Relaxed structures from a DFT study of these cases:
- tricarbonyl(2,3-dimethylbutadiene)ruthenium adsorbed on hydroxylated wurtzite ZnO(0001), with 5.6 bridging OH per nm²
- the reaction Ru(dmbd)(CO)3 → RuC9H10O3* (in which the surface's O-H bond parts; Ru(dmbd)(CO)3 = tricarbonyl(2,3-dimethylbutadiene)ruthenium) on hydroxylated wurtzite ZnO(0001), with 5.6 bridging OH per nm²
- the reaction Ru(dmbd)(CO)3 → Ru(dmbd)(CO)2* + CO (Ru(dmbd)(CO)3 = tricarbonyl(2,3-dimethylbutadiene)ruthenium) on hydroxylated wurtzite ZnO(0001), with 5.6 bridging OH per nm²
- the reaction O-H* + Ru(dmbd)(CO)3 → O-Ru(CO)3(dmbd·H)* (Ru(dmbd)(CO)3 = tricarbonyl(2,3-dimethylbutadiene)ruthenium) on hydroxylated wurtzite ZnO(0001), with 5.6 bridging OH per nm²

They can include metastable forms and reference structures, such as a clean host or a free molecule. Learned potentials proposed many of the starting structures, and made any amorphous part.

A slab (C9H22O57RuZn48), relaxed in r2SCAN+rVV10 with the first 54 atoms held:
137
Lattice="11.174 0 0 -5.587 9.677 0 0 0 32.5" pbc="T T F"
H 0.863 1.576 6
H 6.45 1.576 6
H 0.863 4.802 6
H 6.45 4.802 6
H 0.863 8.027 6
H 6.45 8.027 6
O 0.86 1.577 6.964
O 6.447 1.577 6.964
O 3.672 3.197 6.997
O 9.259 3.197 6.997
O 0.86 4.803 6.964
O 6.447 4.803 6.964
O -1.915 6.423 6.997
O 3.672 6.423 6.997
O 0.86 8.028 6.964
O 6.447 8.029 6.964
O -1.915 9.648 6.997
O 3.672 9.648 6.997
Zn 4.475 1.585 7.592
Zn 10.062 1.585 7.592
Zn 1.898 3.19 7.626
Zn 7.486 3.19 7.626
Zn -1.112 4.81 7.592
Zn 4.475 4.81 7.592
Zn -3.688 6.416 7.626
Zn 1.898 6.416 7.626
Zn -1.112 8.036 7.592
Zn 4.475 8.036 7.592
Zn -3.688 9.642 7.626
Zn 1.898 9.642 7.626
O 4.606 1.587 9.586
O 10.193 1.587 9.586
O 1.752 3.179 9.559
O 7.339 3.179 9.559
O -0.981 4.812 9.586
O 4.606 4.812 9.586
O 1.752 6.405 9.559
O 7.339 6.405 9.559
O -0.981 8.038 9.586
O 4.606 8.038 9.586
O -3.836 9.63 9.559
O 1.752 9.63 9.559
Zn 3.638 3.2 10.166
Zn 9.225 3.2 10.166
Zn -1.949 6.425 10.166
Zn 3.638 6.425 10.166
Zn -1.949 9.651 10.166
Zn 3.638 9.651 10.166
Zn 0.864 1.565 10.272
Zn 6.451 1.565 10.272
Zn 0.864 4.791 10.272
Zn 6.451 4.79 10.272
Zn 0.864 8.016 10.272
Zn 6.451 8.016 10.272
O 3.609 3.163 12.15
O 9.19 3.181 12.111
O 3.567 6.423 12.125
O -1.996 6.457 12.146
O 3.637 9.614 12.113
O -1.966 9.657 12.148
O 0.902 1.595 12.216
O 6.444 1.576 12.238
O 0.869 4.764 12.21
O 6.48 4.821 12.227
O 0.832 8.011 12.231
O 6.477 8.037 12.246
Zn 4.55 4.804 12.647
Zn 10.169 1.572 12.674
Zn -1.041 4.819 12.678
Zn 4.57 8.001 12.73
Zn 4.545 1.567 12.828
Zn -1.062 8.054 12.827
Zn 1.811 9.619 12.816
Zn 7.389 3.192 12.868
Zn 1.738 6.381 12.888
Zn -3.777 9.674 12.925
Zn 1.796 3.193 12.986
Zn 7.383 6.427 12.967
O 10.132 1.535 14.586
O -1.135 4.809 14.58
O 4.55 4.856 14.568
O 4.551 7.917 14.683
O 4.595 1.559 14.809
O -1.073 8.107 14.795
O 1.883 9.589 14.781
O 1.82 0.051 14.904
O 7.412 3.184 14.877
O 1.673 6.351 14.878
O 1.837 3.228 14.966
O 7.333 6.425 14.999
Zn 6.498 1.527 15.344
Zn 9.322 3.158 15.293
Zn 3.563 6.368 15.255
Zn 3.75 9.602 15.342
Zn 3.755 3.246 15.385
Zn 6.33 4.753 15.396
Zn 0.808 8.022 15.376
Zn 6.346 8.148 15.444
Zn -1.881 6.404 15.457
Zn 3.661 0.01 15.628
Zn 0.693 1.615 15.58
Zn 0.579 4.771 15.625
O -0.331 3.1 16.646
O 5.294 9.595 16.655
O 5.14 3.869 16.85
O -0.564 5.996 16.887
O 6.293 1.173 17.289
H 4.324 5.11 17.325
O 3.829 6.001 17.278
O 0.756 8.621 17.296
H 5.497 3.153 17.396
H -0.244 6.778 17.357
C 5.743 0.046 17.53
H -0.414 3.246 17.592
O -3.835 7.689 17.569
H 5.183 9.479 17.603
H 3.025 5.929 17.803
C -3.032 8.517 17.767
C 2.997 1.647 18.044
O 2.459 2.673 17.957
Ru 3.825 0.012 18.472
H -1.285 6.984 19.429
C -1.04 8.001 19.718
H 0.012 8.168 19.905
C 4.992 0.95 20.092
H 5.099 2.029 20.077
H 5.924 0.418 20.234
H -3.493 7.147 20.318
C -2.043 8.716 20.457
C 3.768 0.433 20.644
C -3.284 8.022 20.933
H -4.164 8.664 20.929
H 2.909 2.362 20.981
H 1.751 1.042 21.172
C 2.788 1.336 21.33
H -3.131 7.671 21.959
H 2.977 1.334 22.408

A slab (C9H22O57RuZn48), relaxed in r2SCAN+rVV10 with the first 54 atoms held:
137
Lattice="11.174 0 0 -5.587 9.677 0 0 0 32.5" pbc="T T F"
H 0.863 1.576 6
H 6.45 1.576 6
H 0.863 4.802 6
H 6.45 4.802 6
H 0.863 8.027 6
H 6.45 8.027 6
O 0.86 1.577 6.964
O 6.447 1.577 6.964
O 3.672 3.197 6.997
O 9.259 3.197 6.997
O 0.86 4.803 6.964
O 6.447 4.803 6.964
O -1.915 6.423 6.997
O 3.672 6.423 6.997
O 0.86 8.028 6.964
O 6.447 8.029 6.964
O -1.915 9.648 6.997
O 3.672 9.648 6.997
Zn 4.475 1.585 7.592
Zn 10.062 1.585 7.592
Zn 1.898 3.19 7.626
Zn 7.486 3.19 7.626
Zn -1.112 4.81 7.592
Zn 4.475 4.81 7.592
Zn -3.688 6.416 7.626
Zn 1.898 6.416 7.626
Zn -1.112 8.036 7.592
Zn 4.475 8.036 7.592
Zn -3.688 9.642 7.626
Zn 1.898 9.642 7.626
O 4.606 1.587 9.586
O 10.193 1.587 9.586
O 1.752 3.179 9.559
O 7.339 3.179 9.559
O -0.981 4.812 9.586
O 4.606 4.812 9.586
O 1.752 6.405 9.559
O 7.339 6.405 9.559
O -0.981 8.038 9.586
O 4.606 8.038 9.586
O -3.836 9.63 9.559
O 1.752 9.63 9.559
Zn 3.638 3.2 10.166
Zn 9.225 3.2 10.166
Zn -1.949 6.425 10.166
Zn 3.638 6.425 10.166
Zn -1.949 9.651 10.166
Zn 3.638 9.651 10.166
Zn 0.864 1.565 10.272
Zn 6.451 1.565 10.272
Zn 0.864 4.791 10.272
Zn 6.451 4.79 10.272
Zn 0.864 8.016 10.272
Zn 6.451 8.016 10.272
O 3.583 3.197 12.13
O 9.158 3.201 12.127
O -2.009 6.423 12.131
O 3.573 6.43 12.119
O 3.602 9.649 12.113
O -1.998 9.658 12.14
O 0.894 1.575 12.231
O 6.465 1.569 12.237
O 0.883 4.796 12.231
O 6.476 4.792 12.232
O 0.874 8.009 12.224
O 6.487 8.017 12.229
Zn 4.55 1.596 12.711
Zn 10.148 1.594 12.662
Zn -1.032 4.81 12.682
Zn 4.553 4.819 12.665
Zn -1.038 8.034 12.69
Zn 4.567 8.03 12.665
Zn 1.797 9.616 12.903
Zn 1.783 3.191 12.966
Zn 7.362 3.181 12.962
Zn 1.779 6.405 12.963
Zn 7.366 6.402 12.968
Zn -3.809 9.635 12.961
O 10.113 1.617 14.582
O -1.07 4.816 14.606
O 4.525 4.867 14.579
O -1.063 8.044 14.623
O 4.56 8.053 14.584
O 4.543 1.635 14.658
O 1.847 9.586 14.887
O 7.352 3.145 14.996
O 1.795 3.199 14.971
O 1.793 6.411 14.968
O 7.372 6.379 14.984
O -3.791 9.633 14.972
Zn 9.282 3.209 15.322
Zn 3.71 3.269 15.348
Zn -1.885 6.425 15.33
Zn 3.709 6.465 15.321
Zn -1.858 9.67 15.302
Zn 3.745 9.662 15.288
Zn 6.336 1.485 15.462
Zn 0.658 1.606 15.547
Zn 0.662 4.809 15.588
Zn 6.233 4.783 15.572
Zn 0.692 8.012 15.565
Zn 6.268 8.018 15.565
O 10.843 0.032 16.705
O -0.339 3.219 16.7
O -0.329 6.424 16.707
O 5.239 6.523 16.726
O -0.154 9.663 16.654
O 5.127 3.442 16.814
H 2 0.793 17.318
H 3.623 1.636 17.512
H 5.34 0.051 17.608
H 10.601 0.167 17.626
H 4.86 3.992 17.557
H -0.471 3.208 17.651
H -0.401 6.378 17.663
H 5.06 6.674 17.659
C 2.808 1.092 17.978
O 2.304 4.828 18.367
H -4.162 8.584 18.545
H -2.598 7.789 18.639
H 4.907 2.215 18.87
C 2.288 3.844 18.957
C 3.053 0.191 19.069
C -3.233 8.543 19.118
O -0.621 1.378 19.713
C 0.485 1.686 19.783
Ru 2.331 2.149 19.84
C 4.537 1.944 19.854
C 3.954 0.648 20.076
H -3.453 8.205 20.13
H 5.104 2.361 20.679
H -0.502 8.842 21.107
C -1.326 9.533 21.311
C 2.26 2.689 21.674
H -2.174 8.947 21.662
H 4.584 0.516 22.116
O 2.256 3.009 22.775

A slab (C8H22O56RuZn48), relaxed in r2SCAN+rVV10 with the first 54 atoms held:
135
Lattice="11.174 0 0 -5.587 9.677 0 0 0 32.5" pbc="T T F"
H 0.863 1.576 6
H 6.45 1.576 6
H 0.863 4.802 6
H 6.45 4.802 6
H 0.863 8.027 6
H 6.45 8.027 6
O 0.86 1.577 6.964
O 6.447 1.577 6.964
O 3.672 3.197 6.997
O 9.259 3.197 6.997
O 0.86 4.803 6.964
O 6.447 4.803 6.964
O -1.915 6.423 6.997
O 3.672 6.423 6.997
O 0.86 8.028 6.964
O 6.447 8.029 6.964
O -1.915 9.648 6.997
O 3.672 9.648 6.997
Zn 4.475 1.585 7.592
Zn 10.062 1.585 7.592
Zn 1.898 3.19 7.626
Zn 7.486 3.19 7.626
Zn -1.112 4.81 7.592
Zn 4.475 4.81 7.592
Zn -3.688 6.416 7.626
Zn 1.898 6.416 7.626
Zn -1.112 8.036 7.592
Zn 4.475 8.036 7.592
Zn -3.688 9.642 7.626
Zn 1.898 9.642 7.626
O 4.606 1.587 9.586
O 10.193 1.587 9.586
O 1.752 3.179 9.559
O 7.339 3.179 9.559
O -0.981 4.812 9.586
O 4.606 4.812 9.586
O 1.752 6.405 9.559
O 7.339 6.405 9.559
O -0.981 8.038 9.586
O 4.606 8.038 9.586
O -3.836 9.63 9.559
O 1.752 9.63 9.559
Zn 3.638 3.2 10.166
Zn 9.225 3.2 10.166
Zn -1.949 6.425 10.166
Zn 3.638 6.425 10.166
Zn -1.949 9.651 10.166
Zn 3.638 9.651 10.166
Zn 0.864 1.565 10.272
Zn 6.451 1.565 10.272
Zn 0.864 4.791 10.272
Zn 6.451 4.79 10.272
Zn 0.864 8.016 10.272
Zn 6.451 8.016 10.272
O 3.56 3.208 12.107
O 9.155 3.198 12.143
O 3.627 6.406 12.119
O -1.964 6.45 12.132
O 3.587 9.631 12.133
O -1.999 9.653 12.13
O 0.858 1.558 12.222
O 6.489 1.566 12.247
O 0.853 4.788 12.213
O 6.492 4.802 12.239
O 0.881 8.005 12.243
O 6.478 8.049 12.219
Zn 4.545 1.605 12.654
Zn 10.129 1.582 12.703
Zn -1.048 4.812 12.717
Zn 4.567 4.779 12.695
Zn 4.574 8.027 12.699
Zn -1.032 8.065 12.749
Zn 1.755 3.174 12.926
Zn 1.815 6.366 12.885
Zn 7.396 6.447 12.904
Zn 1.792 9.61 12.934
Zn 7.362 3.189 12.979
Zn -3.8 9.653 12.975
O 10.028 1.572 14.628
O 4.546 1.698 14.557
O 4.593 4.728 14.618
O -1.117 4.827 14.646
O 4.557 8.004 14.625
O -1.015 8.152 14.703
O 1.693 3.168 14.889
O 1.896 6.297 14.861
O -3.726 6.505 14.882
O 1.808 0.004 14.964
O 1.781 9.541 14.996
O 7.309 3.19 15.073
Zn 3.784 6.355 15.315
Zn 3.723 9.598 15.347
Zn 3.713 0.104 15.383
Zn 6.287 1.481 15.408
Zn 3.586 3.223 15.374
Zn 9.268 3.201 15.377
Zn 6.357 4.937 15.425
Zn -1.833 6.492 15.367
Zn 0.796 7.848 15.406
Zn 0.628 1.571 15.59
Zn 0.664 4.749 15.567
Zn 6.307 8.058 15.6
O 5.381 6.346 16.643
O -0.105 6.415 16.614
O -0.336 3.16 16.71
O 5.286 9.619 16.697
O 4.99 0.691 16.886
H 4.639 1.614 17.116
O 4.152 3.118 17.217
H 5.319 6.197 17.59
H -0.176 6.614 17.554
H -0.406 3.136 17.668
H 5.237 9.668 17.656
H 3.454 3.227 17.868
O -2.885 6.911 17.867
H 7.656 0.896 18.039
C -2.261 7.867 18.127
H 1.401 8.381 18.142
H 6.608 2.164 18.694
Ru -1.322 9.355 18.698
C 2.723 0.727 18.809
C 7.163 1.257 18.944
O 1.753 1.354 18.91
C 0.726 8.529 18.983
C 6.285 0.185 19.522
H 7.945 1.528 19.662
H 0.67 7.678 19.655
H 5.354 2.645 20.38
C 5.29 0.481 20.483
C -1.194 9.06 20.807
H -0.772 8.088 21.047
C 5.119 1.845 21.082
H 4.094 1.982 21.428
H -2.043 9.316 21.434
H 5.775 1.961 21.951

A slab (C8H22O56RuZn48), relaxed in r2SCAN+rVV10 with the first 54 atoms held:
135
Lattice="11.174 0 0 -5.587 9.677 0 0 0 32.5" pbc="T T F"
H 0.863 1.576 6
H 6.45 1.576 6
H 0.863 4.802 6
H 6.45 4.802 6
H 0.863 8.027 6
H 6.45 8.027 6
O 0.86 1.577 6.964
O 6.447 1.577 6.964
O 3.672 3.197 6.997
O 9.259 3.197 6.997
O 0.86 4.803 6.964
O 6.447 4.803 6.964
O -1.915 6.423 6.997
O 3.672 6.423 6.997
O 0.86 8.028 6.964
O 6.447 8.029 6.964
O -1.915 9.648 6.997
O 3.672 9.648 6.997
Zn 4.475 1.585 7.592
Zn 10.062 1.585 7.592
Zn 1.898 3.19 7.626
Zn 7.486 3.19 7.626
Zn -1.112 4.81 7.592
Zn 4.475 4.81 7.592
Zn -3.688 6.416 7.626
Zn 1.898 6.416 7.626
Zn -1.112 8.036 7.592
Zn 4.475 8.036 7.592
Zn -3.688 9.642 7.626
Zn 1.898 9.642 7.626
O 4.606 1.587 9.586
O 10.193 1.587 9.586
O 1.752 3.179 9.559
O 7.339 3.179 9.559
O -0.981 4.812 9.586
O 4.606 4.812 9.586
O 1.752 6.405 9.559
O 7.339 6.405 9.559
O -0.981 8.038 9.586
O 4.606 8.038 9.586
O -3.836 9.63 9.559
O 1.752 9.63 9.559
Zn 3.638 3.2 10.166
Zn 9.225 3.2 10.166
Zn -1.949 6.425 10.166
Zn 3.638 6.425 10.166
Zn -1.949 9.651 10.166
Zn 3.638 9.651 10.166
Zn 0.864 1.565 10.272
Zn 6.451 1.565 10.272
Zn 0.864 4.791 10.272
Zn 6.451 4.79 10.272
Zn 0.864 8.016 10.272
Zn 6.451 8.016 10.272
O 3.587 3.179 12.13
O 9.172 3.2 12.129
O -1.973 6.425 12.119
O 3.616 6.39 12.127
O -2.019 9.635 12.113
O 3.561 9.638 12.14
O 0.863 1.588 12.225
O 6.481 1.582 12.249
O 0.888 4.78 12.222
O 6.478 4.822 12.238
O 0.9 8.024 12.239
O 6.451 8.043 12.215
Zn 4.546 1.558 12.682
Zn 10.13 1.576 12.695
Zn -1.021 4.807 12.696
Zn 4.561 4.773 12.714
Zn -1.026 8.048 12.689
Zn 4.545 8.029 12.696
Zn 7.379 3.211 12.937
Zn 1.803 6.384 12.908
Zn 7.396 6.46 12.905
Zn -3.822 9.654 12.938
Zn 1.787 3.176 12.973
Zn 1.769 9.638 12.98
O 4.537 1.483 14.596
O 10.035 1.569 14.618
O -1.047 4.815 14.62
O 4.488 8.002 14.622
O -1.02 8.076 14.609
O 4.584 4.697 14.659
O 1.86 6.335 14.892
O -3.722 6.532 14.89
O -3.863 9.663 14.91
O 1.813 3.158 14.968
O 7.374 3.276 14.985
O 1.715 9.636 15.071
Zn 9.306 3.215 15.345
Zn 3.75 6.342 15.311
Zn -1.817 6.455 15.339
Zn 3.723 3.087 15.374
Zn 6.382 4.962 15.411
Zn -1.976 9.601 15.373
Zn 3.674 9.617 15.358
Zn 6.282 1.662 15.454
Zn 0.736 7.91 15.453
Zn 0.627 1.565 15.579
Zn 0.702 4.763 15.583
Zn 6.248 8.068 15.576
O 5.352 6.338 16.644
O -0.166 6.449 16.622
O -0.299 3.172 16.69
O 5.233 9.614 16.679
O 5.066 2.602 16.858
O -1.134 9.561 17.14
H 4.589 0.823 17.361
H 5.373 3.222 17.527
H -0.356 6.681 17.542
H -0.398 3.162 17.646
H 5.37 6.334 17.605
H 5.209 9.675 17.639
O -3.161 5.92 18.107
C -2.718 6.986 18.277
H 6.634 0.535 18.611
H 0.838 7.86 18.702
Ru -2.003 8.591 18.9
C -3.591 9.563 18.984
O 1.019 0.471 19.213
C 0.04 7.895 19.441
C 6.301 0.656 19.644
H 5.818 1.628 19.736
C -0.178 9.191 20.028
H -0.024 7.008 20.062
H 7.193 0.659 20.279
H 4.16 1.829 20.947
C -1.314 9.337 20.86
C -2.139 8.151 20.99
H -1.669 7.2 21.221
C 3.885 0.947 21.525
H -3.085 8.289 21.504
H 2.809 0.975 21.696
H 4.373 1.023 22.502

A slab (C9H22O57RuZn48), relaxed in r2SCAN+rVV10 with the first 54 atoms held:
137
Lattice="11.174 0 0 -5.587 9.677 0 0 0 32.5" pbc="T T F"
H 0.863 1.576 6
H 6.45 1.576 6
H 0.863 4.802 6
H 6.45 4.802 6
H 0.863 8.027 6
H 6.45 8.027 6
O 0.86 1.577 6.964
O 6.447 1.577 6.964
O 3.672 3.197 6.997
O 9.259 3.197 6.997
O 0.86 4.803 6.964
O 6.447 4.803 6.964
O -1.915 6.423 6.997
O 3.672 6.423 6.997
O 0.86 8.028 6.964
O 6.447 8.029 6.964
O -1.915 9.648 6.997
O 3.672 9.648 6.997
Zn 4.475 1.585 7.592
Zn 10.062 1.585 7.592
Zn 1.898 3.19 7.625
Zn 7.486 3.19 7.625
Zn -1.112 4.81 7.592
Zn 4.475 4.81 7.592
Zn -3.688 6.416 7.625
Zn 1.898 6.416 7.625
Zn -1.112 8.036 7.592
Zn 4.475 8.036 7.592
Zn -3.688 9.642 7.625
Zn 1.898 9.642 7.625
O 4.606 1.587 9.586
O 10.193 1.587 9.586
O 1.752 3.179 9.559
O 7.339 3.179 9.559
O -0.981 4.812 9.586
O 4.606 4.812 9.586
O 1.752 6.405 9.559
O 7.339 6.405 9.559
O -0.981 8.038 9.586
O 4.606 8.038 9.586
O -3.836 9.63 9.559
O 1.752 9.63 9.559
Zn 3.638 3.2 10.166
Zn 9.225 3.2 10.166
Zn -1.949 6.425 10.166
Zn 3.638 6.425 10.166
Zn -1.949 9.651 10.166
Zn 3.638 9.651 10.166
Zn 0.864 1.565 10.272
Zn 6.451 1.565 10.272
Zn 0.864 4.791 10.272
Zn 6.451 4.79 10.272
Zn 0.864 8.016 10.272
Zn 6.451 8.016 10.272
O 3.583 3.183 12.132
O 9.176 3.198 12.134
O -1.974 6.413 12.105
O 3.611 6.392 12.138
O -2.03 9.648 12.105
O 3.569 9.641 12.146
O 0.863 1.594 12.231
O 6.479 1.575 12.248
O 0.892 4.785 12.226
O 6.468 4.816 12.238
O 0.917 8.017 12.232
O 6.446 8.049 12.216
Zn -1.022 8.048 12.622
Zn 4.544 1.563 12.675
Zn 10.132 1.577 12.71
Zn -1.015 4.808 12.698
Zn 4.553 4.774 12.726
Zn 4.543 8.027 12.709
Zn 7.377 3.206 12.93
Zn 1.802 6.382 12.937
Zn 7.397 6.459 12.884
Zn -3.827 9.656 12.943
Zn 1.785 3.183 12.989
Zn 1.772 9.633 12.982
O -1.026 8.095 14.52
O 4.535 1.489 14.591
O 10.051 1.579 14.644
O -1.044 4.832 14.623
O 4.492 7.999 14.642
O 4.573 4.694 14.677
O 1.852 6.337 14.94
O -3.715 6.528 14.855
O -3.857 9.669 14.927
O 1.81 3.173 14.983
O 7.373 3.268 14.977
O 1.73 9.633 15.061
Zn -1.863 3.233 15.34
Zn 3.753 6.342 15.341
Zn -1.802 6.491 15.327
Zn -1.958 9.592 15.321
Zn 6.288 1.648 15.444
Zn 3.719 3.078 15.393
Zn 6.387 4.966 15.377
Zn 3.688 9.62 15.37
Zn 0.692 7.924 15.457
Zn 0.647 1.596 15.583
Zn 0.671 4.83 15.628
Zn 6.262 8.058 15.579
O 5.4 6.336 16.648
O -0.287 3.249 16.707
O -0.319 6.645 16.684
O 5.261 9.64 16.712
O 5.049 2.522 16.881
O -0.925 9.41 17.03
H -2.781 6.947 17.192
H 4.784 0.632 17.384
H 5.338 3.143 17.556
H 7.427 4.038 17.622
H 5.508 6.319 17.606
H -0.407 3.288 17.66
H -2.275 5.028 17.735
H 5.13 9.611 17.664
H -3.123 8.522 17.938
C -2.777 7.501 18.139
C 8.108 4.553 18.319
Ru -0.63 7.804 18.404
C 1.303 8.12 18.452
O 2.433 8.28 18.534
H 8.57 3.756 18.913
C -3.642 6.841 19.148
C 7.364 5.501 19.213
C -0.506 6.272 19.452
H 5.825 4.068 19.639
H 5.963 8.254 19.558
C -0.999 8.91 19.876
O -0.435 5.315 20.078
C -4.353 7.797 20.068
C 6.444 4.803 20.17
H -3.691 8.62 20.344
H 5.769 5.471 20.7
O -1.212 9.592 20.775
H 7.008 4.229 20.915
H 6.459 7.34 20.986

A slab (C9H22O57RuZn48), relaxed in r2SCAN+rVV10 with the first 54 atoms held:
137
Lattice="11.174 0 0 -5.587 9.677 0 0 0 32.5" pbc="T T F"
H 0.863 1.576 6
H 6.45 1.576 6
H 0.863 4.802 6
H 6.45 4.801 6
H 0.863 8.027 6
H 6.45 8.027 6
O 0.86 1.577 6.964
O 6.447 1.577 6.964
O 3.672 3.197 6.997
O 9.259 3.197 6.997
O 0.86 4.803 6.964
O 6.447 4.803 6.964
O -1.915 6.423 6.997
O 3.672 6.423 6.997
O 0.86 8.028 6.964
O 6.447 8.029 6.964
O -1.915 9.648 6.997
O 3.672 9.649 6.997
Zn 4.475 1.585 7.592
Zn 10.062 1.585 7.592
Zn 1.898 3.19 7.625
Zn 7.486 3.19 7.625
Zn -1.112 4.81 7.592
Zn 4.475 4.81 7.592
Zn -3.689 6.416 7.625
Zn 1.899 6.416 7.625
Zn -1.112 8.036 7.592
Zn 4.475 8.036 7.592
Zn -3.689 9.642 7.625
Zn 1.898 9.642 7.625
O 4.606 1.587 9.586
O 10.193 1.587 9.586
O 1.751 3.179 9.559
O 7.339 3.179 9.559
O -0.981 4.812 9.586
O 4.606 4.812 9.586
O 1.752 6.405 9.559
O 7.339 6.405 9.559
O -0.981 8.038 9.586
O 4.606 8.038 9.586
O -3.836 9.63 9.559
O 1.751 9.63 9.559
Zn 3.638 3.2 10.166
Zn 9.225 3.2 10.166
Zn -1.949 6.425 10.166
Zn 3.638 6.425 10.166
Zn -1.949 9.651 10.166
Zn 3.638 9.651 10.166
Zn 0.864 1.565 10.272
Zn 6.451 1.565 10.272
Zn 0.864 4.791 10.272
Zn 6.451 4.79 10.272
Zn 0.864 8.016 10.272
Zn 6.451 8.016 10.272
O 3.618 3.178 12.121
O 9.179 3.209 12.131
O -2.011 6.424 12.128
O 3.566 6.419 12.139
O -1.982 9.612 12.146
O 3.606 9.66 12.12
O 0.893 1.555 12.22
O 6.477 1.596 12.219
O 0.899 4.796 12.244
O 6.454 4.79 12.214
O 6.45 8.049 12.213
O 0.868 8.027 12.261
Zn 4.568 1.559 12.695
Zn 10.156 1.599 12.69
Zn -1.031 4.822 12.686
Zn 4.553 4.809 12.705
Zn 4.548 8.032 12.695
Zn -1.046 8.002 12.77
Zn 1.815 3.153 12.897
Zn 7.33 6.42 12.901
Zn 1.801 9.669 12.896
Zn 7.371 3.205 12.961
Zn 1.776 6.417 12.97
Zn -3.794 9.626 12.965
O 4.572 1.524 14.623
O 10.157 1.645 14.618
O 4.499 4.811 14.627
O -1.003 4.869 14.617
O 4.471 8.044 14.617
O -1.059 7.915 14.738
O 7.439 0.041 14.884
O 1.877 3.103 14.888
O 7.245 6.448 14.85
O 7.407 3.228 14.952
O -3.758 9.615 14.954
O 1.729 6.42 15.06
Zn 9.333 0.025 15.309
Zn 3.773 3.156 15.321
Zn -1.857 3.251 15.313
Zn 0.782 4.669 15.384
Zn -2.053 6.359 15.36
Zn 3.703 6.421 15.364
Zn 0.766 8.158 15.437
Zn -1.847 9.608 15.363
Zn 0.724 1.553 15.572
Zn 6.311 1.621 15.579
Zn 6.266 4.84 15.617
Zn 6.23 8.038 15.568
O 10.887 0.01 16.673
O 5.32 3.194 16.694
O -0.184 3.31 16.656
O 5.255 6.44 16.712
O -0.154 9.605 16.661
O -2.294 5.533 17.144
H -1.578 4.888 17.229
H -0.082 6.877 17.452
H 10.809 0.012 17.631
H 5.206 3.207 17.648
H -0.099 3.443 17.609
H 2.255 5.666 17.561
H -0.237 9.503 17.613
H 5.124 6.399 17.664
O -2.934 9.389 18.046
C -2.671 8.298 18.315
C 2.108 5.546 18.645
C -0.123 6.76 18.554
H 2.639 4.647 18.96
C 0.642 5.538 18.969
Ru -2.216 6.56 19.018
H 0.364 7.659 18.958
H 2.6 6.409 19.108
H -2.04 3.898 19.227
C 7.159 5.964 19.413
C -0.02 4.539 19.575
H 0.037 2.392 19.684
O 6.123 5.538 19.659
H 1.638 3.133 19.802
C -1.499 4.677 19.789
C 0.589 3.256 20.071
C -1.871 7.248 20.708
H -1.75 4.494 20.841
H 0.51 3.197 21.161
O -1.603 7.641 21.753

A slab (H12O54Zn48), relaxed in r2SCAN+rVV10 with the first 54 atoms held:
114
Lattice="11.174 0 0 -5.587 9.677 0 0 0 32.5" pbc="T T F"
H 0.863 1.576 6
H 6.45 1.576 6
H 0.863 4.802 6
H 6.45 4.802 6
H 0.863 8.027 6
H 6.45 8.027 6
O 0.86 1.577 6.964
O 6.447 1.577 6.964
O 3.672 3.197 6.997
O 9.259 3.197 6.997
O 0.86 4.803 6.964
O 6.447 4.803 6.964
O -1.915 6.423 6.997
O 3.672 6.423 6.997
O 0.86 8.028 6.964
O 6.447 8.029 6.964
O -1.915 9.648 6.997
O 3.672 9.648 6.997
Zn 4.475 1.585 7.592
Zn 10.062 1.585 7.592
Zn 1.898 3.19 7.626
Zn 7.486 3.19 7.626
Zn -1.112 4.81 7.592
Zn 4.475 4.81 7.592
Zn -3.688 6.416 7.626
Zn 1.898 6.416 7.626
Zn -1.112 8.036 7.592
Zn 4.475 8.036 7.592
Zn -3.688 9.642 7.626
Zn 1.898 9.642 7.626
O 4.606 1.587 9.586
O 10.193 1.587 9.586
O 1.752 3.179 9.559
O 7.339 3.179 9.559
O -0.981 4.812 9.586
O 4.606 4.812 9.586
O 1.752 6.405 9.559
O 7.339 6.405 9.559
O -0.981 8.038 9.586
O 4.606 8.038 9.586
O -3.836 9.63 9.559
O 1.752 9.63 9.559
Zn 3.638 3.2 10.166
Zn 9.225 3.2 10.166
Zn -1.949 6.425 10.166
Zn 3.638 6.425 10.166
Zn -1.949 9.651 10.166
Zn 3.638 9.651 10.166
Zn 0.864 1.565 10.272
Zn 6.451 1.565 10.272
Zn 0.864 4.791 10.272
Zn 6.451 4.79 10.272
Zn 0.864 8.016 10.272
Zn 6.451 8.016 10.272
O 3.585 3.173 12.139
O 9.188 3.181 12.112
O -2.016 6.403 12.11
O 3.569 6.41 12.137
O -2.004 9.63 12.126
O 3.587 9.638 12.128
O 0.899 1.577 12.23
O 6.462 1.593 12.241
O 0.904 4.805 12.228
O 6.455 4.826 12.223
O 0.893 8.031 12.241
O 6.467 8.037 12.231
Zn 4.539 1.557 12.705
Zn 10.16 1.573 12.675
Zn -1.018 4.808 12.66
Zn 4.542 4.797 12.69
Zn -1.04 8.008 12.666
Zn 4.555 8.018 12.687
Zn 7.388 3.23 12.895
Zn 1.788 9.655 12.927
Zn 1.777 3.192 12.98
Zn 1.771 6.41 12.985
Zn 7.371 6.43 12.96
Zn -3.801 9.641 12.971
O 10.13 1.548 14.597
O -1.045 4.772 14.561
O 4.505 4.761 14.622
O -1.059 7.937 14.577
O 4.503 7.997 14.615
O 4.538 1.485 14.653
O 7.42 3.276 14.895
O 7.374 0.041 14.974
O 1.8 3.19 14.983
O 1.756 6.443 15.028
O 7.368 6.433 14.952
O -3.778 9.633 14.971
Zn 3.71 3.129 15.321
Zn 9.331 3.178 15.292
Zn 3.69 6.383 15.336
Zn 3.724 9.628 15.314
Zn 6.34 1.701 15.373
Zn -1.895 6.346 15.374
Zn -1.867 9.528 15.374
Zn 6.258 4.835 15.549
Zn 0.689 8.087 15.451
Zn 0.686 1.561 15.585
Zn 0.616 4.799 15.638
Zn 6.255 8.025 15.573
O -0.318 3.112 16.683
O 5.343 3.082 16.669
O 5.261 6.364 16.7
O 5.281 9.592 16.693
O -0.518 9.048 16.839
O -0.622 6.016 16.863
H -0.453 6.809 17.384
H 5.362 0.006 17.498
H 5.27 3.067 17.627
H -0.468 3.31 17.611
H 5.169 9.606 17.647
H 5.156 6.341 17.654
